Calculated properties

rVV10 run on C4H10N2Se4 in #14 finished: density of states within about 0.4 eV of the Fermi energy = 0.138 states/eV per atom
SCAN run on Cd3Mg4Se5Te2 in #160 finished: density of states within about 0.4 eV of the Fermi energy = 0.084 states/eV per atom
LDA run on Ge5Si8C in R3m, -3% biaxial strain in the (0001) plane finished: density of states within about 0.4 eV of the Fermi energy = 0.103 states/eV per atom
PBEsol run on Al2CNNb4 in #162 finished: density of states within about 0.4 eV of the Fermi energy = 0.395 states/eV per atom
r2SCAN run on CrRuSb2 in #26, ↑↑↓↓ spin order finished: density of states within about 0.4 eV of the Fermi energy = 0.535 states/eV per atom, maximum local spin moment = 3.414 μB
TPSS run on ordered HfSe1.75Te0.25 in #156 finished: density of states within about 0.4 eV of the Fermi energy = 0.182 states/eV per atom
HISS run on AlCu2Pt3 in #65 finished: density of states within about 0.4 eV of the Fermi energy = 0.228 states/eV per atom
r2SCAN run on Mo4Si3W in #140 finished: density of states within about 0.4 eV of the Fermi energy = 0.617 states/eV per atom